First-principles data

crystal & system & functional & remark & result \\
\hline
Si substituting for Al at the Σ5 (210)[001] symmetric tilt grain boundary in RuAl with the CsCl structure & one solute atom per 1.19 nm² & RPBE & not checked against measurements & Rice-Wang change in the work of separation per solute atom (negative if embrittling) (solute at its most stable site on either fracture surface) 0.26 eV \\
Mn at the bcc Mo Σ9 (114)[1-10] symmetric tilt GB & one solute atom per 0.84 nm² & r2SCAN meta-GGA & only its sign was checked against measurements & Rice-Wang change in the work of separation per solute atom (negative if embrittling) (solute at its most stable site on either fracture surface) -0.54 eV; change in the work of separation per area (solute at its most stable site on either fracture surface) -0.10 J/m² \\
Ru at the coincidence-site interface formed by Cu(111) and 3C-SiC(-1-1-1) with C termination & one solute atom per 0.72 nm², matched at 13:9 surface cells, rotated by 13.9°, SiC strained by -1.4% and -1.4% & DFT (PBEsol) & the same calculation in r2SCAN missed its lab check; an idealized interface, with no sites tried inside the SiC & Rice-Wang change in the work of separation per solute atom (negative if embrittling) (solute on the Cu fracture surface) 0.27 eV \\
O at the Σ3 symmetric tilt boundary with (112) boundary plane and [1-10] tilt axis in fcc Cu & one solute atom per 0.63 nm² & r2SCAN meta-GGA & only its sign was checked against measurements & Rice-Wang change in the work of separation per solute atom (negative if embrittling) (solute left where the cleavage finds it) -1.21 eV; change in the work of separation per area (solute left where the cleavage finds it) -0.31 J/m² \\
Si-site S at the coincidence heterointerface of CoSi2(111) (Si termination) with Ti(0001) & one solute atom per 0.86 nm², matched at 7:12 surface cells, rotated by 10.9°, Ti strained by -2.2% and -2.2% & RPBE & the same calculation in r2SCAN missed its lab check; an idealized interface, with no sites tried inside the Ti; the partner has distorted; the fracture surfaces are metastable; the interface was relaxed in a higher electronic state; the conductor would break within itself first & Rice-Wang change in the work of separation per solute atom (negative if embrittling) (solute on the CoSi2 fracture surface) -0.25 eV \\
O at the coincidence interface of Mo(110) with N-terminated WC-type TaN(0001) & one solute atom per 1.05 nm², matched at 15:14 surface cells, rotated by 0.4°, TaN strained by 1.4% and -0.7% & RPBE & the same calculation in r2SCAN missed its lab check; an idealized interface, with no sites tried inside the TaN; the fracture surfaces are metastable & Rice-Wang change in the work of separation per solute atom (negative if embrittling) (solute on the Mo fracture surface) -2.49 eV \\
Ni-site P at the [1-10] symmetric tilt Σ3 (112) grain boundary in CsCl-type NiAl & one solute atom per 0.80 nm² & RPBE & not checked against measurements & Rice-Wang change in the work of separation per solute atom (negative if embrittling) (solute at its most stable site on either fracture surface) -2.09 eV \\
Cl at the Ir(111)/α-Al2O3(0001) coincidence interface with Al-terminated α-Al2O3 & one solute atom per 0.77 nm², matched at 3:1 surface cells, rotated by 30°, Al2O3 strained by -1.1% and -1.1% & RPBE & the same calculation in r2SCAN missed its lab check; an idealized interface, with no sites tried inside the Al2O3; the cell's two interfaces act on each other across the thin layer & Rice-Wang change in the work of separation per solute atom (negative if embrittling) (solute on the Ir fracture surface) -3.82 eV \\
Ta at the coincidence interface of Ru(0001) with N-terminated TiN(111) & one solute atom per 1.01 nm², matched at 16:13 surface cells, rotated by 13.9°, TiN strained by 0.3% and 0.3% & RPBE & the same calculation in r2SCAN missed its lab check; an idealized interface, with no sites tried inside the TiN & Rice-Wang change in the work of separation per solute atom (negative if embrittling) (solute on the Ru fracture surface) 1.29 eV \\
Rh-site Si at the [1-10] symmetric tilt Σ3 (112) grain boundary in CsCl-type RhAl & one solute atom per 0.87 nm² & r2SCAN meta-GGA & not checked against measurements & Rice-Wang change in the work of separation per solute atom (negative if embrittling) (solute at its most stable site on either fracture surface) -2.39 eV; change in the work of separation per area (solute at its most stable site on either fracture surface) -0.44 J/m²; free-surface segregation energy from a substitutional site in bulk RhAl (negative if bound) (solute at its most stable site on either fracture surface) -3.71 eV \\
Ta at the Σ7 (21-30)[0001] symmetric tilt grain boundary in hcp Ru & one solute atom per 0.61 nm² & DFT (PBEsol) & only its sign in r2SCAN was checked against measurements; the host has moments that may be an artifact & Rice-Wang change in the work of separation per solute atom (negative if embrittling) (solute at its most stable site on either fracture surface) 0.32 eV \\
P substituting for Ru at the coincidence interface of RuAl(110) with Ti-terminated TiN(111) & one solute atom per 1.64 nm², matched at 13:21 surface cells, rotated by 11.3°, TiN strained by 1.7% and -1.2% & r2SCAN meta-GGA & this method missed its lab check; an idealized interface, with no sites tried inside the TiN; a lower, rearranged form isn't counted; the conductor would break within itself first & Rice-Wang change in the work of separation per solute atom (negative if embrittling) (solute on the TiN fracture surface) -1.94 eV; change in the work of separation per area (solute on the TiN fracture surface) -0.19 J/m² \\
Mg at the Mo(110)/TiN(111) coincidence interface with Ti-terminated TiN & one solute atom per 0.98 nm², matched at 14:13 surface cells, rotated by 0.8°, TiN strained by 0.2% and -2.7% & DFT (PBEsol) & the same calculation in r2SCAN missed its lab check; an idealized interface, with no sites tried inside the TiN & Rice-Wang change in the work of separation per solute atom (negative if embrittling) (solute on the Mo fracture surface) -1.25 eV \\
Al segregated to the coincidence interface between Cu(001) and TiN(001) & one solute atom per 0.83 nm², matched at 13:9 surface cells, rotated by 33.7°, TiN strained by 1.5% and 1.5% & r2SCAN meta-GGA & this method missed its lab check; an idealized interface, with no sites tried inside the TiN & Rice-Wang change in the work of separation per solute atom (negative if embrittling) (solute on the Cu fracture surface) 0.11 eV; change in the work of separation per area (solute on the Cu fracture surface) 0.02 J/m² \\
interstitial O at the coincidence interface of C54 TiSi2(001) with bcc Ta(110) & one solute atom per 1.18 nm², matched at 6:15 surface cells, rotated by 10.7°, Ta strained by 1.6% and 0.2%, with a the shortest axis and c the longest & r2SCAN meta-GGA & this method missed its lab check; an idealized interface, with no sites tried inside the Ta; the conductor would break within itself first & Rice-Wang change in the work of separation per solute atom (negative if embrittling) (solute on the Ta fracture surface) -1.50 eV; change in the work of separation per area (solute on the Ta fracture surface) -0.20 J/m² \\
sigma-5 (310)[001] symmetric tilt grain boundary in fcc Rh with Ta impurity & one solute atom per 0.91 nm² & r2SCAN meta-GGA & only its sign was checked against measurements & Rice-Wang change in the work of separation per solute atom (negative if embrittling) (solute at its most stable site on either fracture surface) -0.15 eV; change in the work of separation per area (solute at its most stable site on either fracture surface) -0.03 J/m² \\
Al-site W at the [1-10] symmetric tilt Σ3 (112) grain boundary in CsCl-type IrAl & one solute atom per 0.88 nm² & RPBE & not checked against measurements & Rice-Wang change in the work of separation per solute atom (negative if embrittling) (solute left where the cleavage finds it) 0.29 eV \\
interstitial F at the coincidence interface of Al-terminated θ-CuAl2(001) with TiN(001) & one solute atom per 0.72 nm², matched at 1:4 surface cells, rotated by 0°, TiN strained by 0.3% and 0.3% & DFT (PBEsol) & the same calculation in r2SCAN missed its lab check; an idealized interface, with no sites tried inside the TiN & Rice-Wang change in the work of separation per solute atom (negative if embrittling) (solute on the TiN fracture surface) -0.44 eV \\
interstitial N at the WSi2(110)/TaN(0001) coincidence interface (tetragonal WSi2, Ta-terminated WC-type TaN) & one solute atom per 0.71 nm², matched at 4:9 surface cells, rotated by 0.2°, TaN strained by 3.1% and 2.3% & r2SCAN meta-GGA & this method missed its lab check; an idealized interface, with no sites tried inside the TaN; the host has moments that may be an artifact; the conductor would break within itself first & Rice-Wang change in the work of separation per solute atom (negative if embrittling) (solute on the WSi2 fracture surface) -0.20 eV; change in the work of separation per area (solute on the WSi2 fracture surface) -0.05 J/m² \\
interstitial C at the coincidence interface of tetragonal MoSi2(110) with Ru(0001) & one solute atom per 1.24 nm², matched at 7:19 surface cells, rotated by 4.2°, Ru strained by 1.6% and 1.3% & DFT (PBEsol) & the same calculation in r2SCAN missed its lab check; an idealized interface, with no sites tried inside the Ru; the conductor would break within itself first & Rice-Wang change in the work of separation per solute atom (negative if embrittling) (solute on the MoSi2 fracture surface) -0.31 eV \\
B replacing Si at the (113) twin boundary in C54-phase TiSi2 & one solute atom per 0.72 nm², with a the shortest axis and c the longest & r2SCAN meta-GGA & not checked against measurements; the fracture surfaces are metastable & Rice-Wang change in the work of separation per solute atom (negative if embrittling) (solute at its most stable site on either fracture surface) -0.21 eV; change in the work of separation per area (solute at its most stable site on either fracture surface) -0.05 J/m²; free-surface segregation energy from a substitutional site in bulk TiSi2 (negative if bound) (solute at its most stable site on either fracture surface) -1.95 eV \\
Ir(111)/bcc Ta(110) CSL heterointerface containing H & one solute atom per 0.77 nm², matched at 6:5 surface cells, rotated by 19.5°, Ta strained by 0.8% and -1.3% & r2SCAN meta-GGA & this method missed its lab check; an idealized interface, with no sites tried inside the Ta; the conductor would break within itself first & Rice-Wang change in the work of separation per solute atom (negative if embrittling) (solute on the Ta fracture surface) -0.81 eV; change in the work of separation per area (solute on the Ta fracture surface) -0.17 J/m² \\
interstitial N at the coincidence interface of Al-terminated θ-CuAl2(001) with two sheets of graphene & one solute atom per 1.08 nm², matched at 3:20 surface cells, rotated by 15°, graphene strained by 3.5% and -0.4% & RPBE+D4 & the same calculation in r2SCAN missed its lab check; an idealized interface, with no sites tried inside the graphene & Rice-Wang change in the work of separation per solute atom (negative if embrittling) (solute on the graphene fracture surface) 5.36 eV \\
interstitial C atom at the TiN(111)/C54-TiSi2(001) coincidence interface with Ti termination on the TiN side & one solute atom per 1.38 nm², matched at 7:19 surface cells, rotated by 4.2°, TiN strained by -3.1% and -3.6%, with a the shortest axis and c the longest & r2SCAN meta-GGA & this method missed its lab check; an idealized interface, with no sites tried inside the TiN; may not be fully relaxed; the host has moments that may be an artifact; the interface was relaxed in a higher electronic state; the conductor would break within itself first & Rice-Wang change in the work of separation per solute atom (negative if embrittling) (solute on the TiSi2 fracture surface) 0.02 eV; change in the work of separation per area (solute on the TiSi2 fracture surface) 0.00 J/m² \\